compound, theory, remark, result
individual B atom on the (0001) surface of Ru, transition-state theory on r2SCAN+rVV10, this method missed its lab check on barriers, adatom hop rate per path along the easy diffusion direction at 25 °C 13000 s⁻¹; adatom hop rate per path along the easy diffusion direction at 100 °C 790000 s⁻¹; adatom hop rate per path along the easy diffusion direction at 250 °C 8.5e+07 s⁻¹; adatom hop rate per path along the easy diffusion direction at 400 °C 1.1e+09 s⁻¹
a single Mo adatom on Cu(110) under 1.5% of biaxial tension, transition-state theory on RPBE with r2SCAN+rVV10's prefactor, "not checked against measurements; the adatom is metastable, as it's lower once it enters or rearranges the surface; only a scale, as the barrier is under 3 kT", adatom hop rate per path along the easy diffusion direction at 400 °C 1.1e+11 s⁻¹